Simulation summary

We ran LAK on Hf2ZrNbO8 in P-42m and found that its density of states within about 0.4 eV of the Fermi energy is 0.403 states/eV per atom. We ran MGGAC on CrPt4 in P-1 ((100)-plane biaxial strain: -3.6%, cell clamped out of plane) and found that its density of states within about 0.4 eV of the Fermi energy is 0.996 states/eV per atom and its largest on-site spin moment is 2.970 Bohr magnetons. We ran PBEsol+SOC on URh2Si2 in I4/mmm (+2.4% (110) biaxial strain) and found that its density of states within about 0.4 eV of the Fermi energy is 1.355 states/eV per atom, its largest on-site spin moment is 1.393 Bohr magnetons and its highest atom-resolved orbital moment m_L in absolute value is 1.975 Bohr magnetons. Experiment gives unstrained URh2Si2 (ThCr2Si2 type, I4/mmm) an ordered moment of 1.95 μB (for U). We ran LDA on HfRhP in Pnma and found that its density of states within about 0.4 eV of the Fermi energy is 0.232 states/eV per atom. When Sc2NiPd in P4/mmm is calculated with r²SCAN, the density of states within about 0.4 eV of the Fermi energy is 0.654 states/eV per atom. We ran GGA-PBEsol on Ru3PtPdNi7 in Fmmm (at the lattice parameters of Fe3PtPdNi7) and found that its density of states within about 0.4 eV of the Fermi energy is 1.634 states/eV per atom. We ran GGA-PBEsol on Ni3Au8 in C2/m (remark: doubtful: the average over energy may be far from the value at the Fermi level itself, and can even change the other way) and found that its density of states within about 0.4 eV of the Fermi energy is 0.904 states/eV per atom. We ran AM05 on Pd2As in Cmc21 (-2.4% (001) biaxial strain) and found that its density of states within about 0.4 eV of the Fermi energy is 0.383 states/eV per atom. When Ga2AlN2P in P63mc is calculated with MVS, the density of states within about 0.4 eV of the Fermi energy is 0.044 states/eV per atom. When Au6InGe in Cmmm is calculated with r²SCAN, the density of states within about 0.4 eV of the Fermi energy is 0.326 states/eV per atom and the energy difference ΔE with respect to the I4/mmm ordered configuration is 6.210 meV/atom. We ran vdW-DF-cx on MnAl6 in Cmcm ([001]–[100] shear strain: +2.4%) and found that its density of states within about 0.4 eV of the Fermi energy is 0.335 states/eV per atom. We ran rVV10 on ordered Hf2Ta0.5Nb0.5Se3Te3 in P1 and found that its density of states within about 0.4 eV of the Fermi energy is 0.445 states/eV per atom. When NbW5Mo2 in P42/mmc is calculated with optB88-vdW, the density of states within about 0.4 eV of the Fermi energy is 0.481 states/eV per atom. We ran optPBE-vdW on CuAuLi8 in I41/a ((001)-plane biaxial strain: +1%, cell clamped out of plane) and found that its density of states within about 0.4 eV of the Fermi energy is 0.377 states/eV per atom. When WNbSeTe3 in P3m1 is calculated with rev-vdW-DF2, the density of states within about 0.4 eV of the Fermi energy is 0.513 states/eV per atom. When Fe2InSi in P4/mmm (ferromagnetic (100) planes stacked antiferromagnetically) is calculated with TM, the density of states within about 0.4 eV of the Fermi energy is 0.880 states/eV per atom, the largest on-site spin moment is 1.100 Bohr magnetons and the ΔE relative to the FM-initialized calculation is 2.04 meV per Fe atom. When Nb3Ru5Ni4 in Pmmm (-3% biaxial strain in the (100) plane) is calculated with HISS, the density of states within about 0.4 eV of the Fermi energy is 0.437 states/eV per atom, the strain energy is 36.22 meV/atom and the average in-plane normal stress (+ tensile, − compressive) is -15.44 GPa. We ran HSE on HfZr6In in Amm2 (-0.8% uniaxial strain along [001]) and found that its density of states within about 0.4 eV of the Fermi energy is 0.930 states/eV per atom, its strain energy is 0.495 meV/atom and its uniaxial stress (+ tensile, − compressive) is -0.990 GPa. When Hf6C2B in P-31m (P-31m order with 67% unlike pairs) is calculated with MS0, the density of states within about 0.4 eV of the Fermi energy is 0.694 states/eV per atom. We ran LDA on Ge6Si5C5 in Cm and found that its density of states within about 0.4 eV of the Fermi energy is 0.234 states/eV per atom. We ran HISS+SOC on Sc6CuTeSe in P-62m and found that its density of states within about 0.4 eV of the Fermi energy is 0.645 states/eV per atom. When TiCo6Ge6 in P6/mmm (-2.25% uniaxial strain along [0001], other dimensions held) is calculated with r²SCAN, the density of states within about 0.4 eV of the Fermi energy is 0.580 states/eV per atom, the strain energy is 9.080 meV/atom and the uniaxial stress (+ tensile, − compressive) is -10.54 GPa. We ran r²SCAN on V2CrIr9 in P4/mmm and found that its density of states within about 0.4 eV of the Fermi energy is 0.656 states/eV per atom, its near-E_F spin polarization is 31.38 %, its modulus of rigidity (Hill average) is 225.9 GPa, its Young's modulus (Voigt–Reuss–Hill average) is 552.6 GPa, its second-order elastic constant C11 is 555.2 GPa and its second-order elastic constant C12 is 221.4 GPa. We ran GGA-PBEsol on Sc2MnAgC in P4/mmm ([001]–[110] shear strain: +0.75%) and found that its density of states within about 0.4 eV of the Fermi energy is 0.731 states/eV per atom, its largest on-site spin moment is 2.216 Bohr magnetons, its strain energy is 0.164 meV/atom and its shearing stress (τ) is 0.446 GPa. When CrPd4Au3 in I4/mmm (spins alternating (110) planes) is calculated with r²SCAN, the density of states within about 0.4 eV of the Fermi energy is 0.711 states/eV per atom and the largest on-site spin moment is 3.522 Bohr magnetons. When ordered In1.25Ga0.25Al0.5NAs in Pm is calculated with r²SCAN, the density of states within about 0.4 eV of the Fermi energy is 0.078 states/eV per atom. We ran r²SCAN on Co6HfZrTiSi6 in Fmm2 and found that its density of states within about 0.4 eV of the Fermi energy is 0.502 states/eV per atom. When Ti4MnSe8 in C2/m is calculated with r²SCAN, the density of states within about 0.4 eV of the Fermi energy is 0.414 states/eV per atom, the near-E_F spin polarization is -24.75 % and the largest on-site spin moment is 3.875 Bohr magnetons. We ran r²SCAN on Ag5Al6 in Immm (at the lattice parameters of Ir5Al6) and found that its density of states within about 0.4 eV of the Fermi energy is 0.208 states/eV per atom. We ran vdW-DF-cx on In2GaAs3 in C2/m (-1% (001) biaxial strain) and found that its density of states within about 0.4 eV of the Fermi energy is 0.312 states/eV per atom. When anticotunnite Mg2Si is calculated with r2SCAN+rVV10, the density of states within about 0.4 eV of the Fermi energy is 0.163 states/eV per atom. We ran BEEF-vdW on Si9C7 in R3m (at 0.5 GPa) (remark: doubtful) and found that its density of states within about 0.4 eV of the Fermi energy is 0.232 states/eV per atom.